compound, system, theory, remark, potential energy over the perfect crystal's (at the trajectory's highest frame) [eV]
BN, "N primary knock-on atom (PKA), hexagonal BN structure, bonded to 3 B, 192-atom cell at 0 K, at r2SCAN+rVV10's lattice, kicked about 3° off [0001], 88° from pointing at a bonded neighbour, on a line that passes 0.2 Å from the B atom 3.2 Å ahead, one trajectory after a recoil of 32.6 eV", r²SCAN, not checked against measurements, 23.85